DFT-HSE06 predicts that the (112̄0) surface of BeK₄P₂ [No. 166] (11.0 Å thin film) has an ionization potential of 2.93 eV.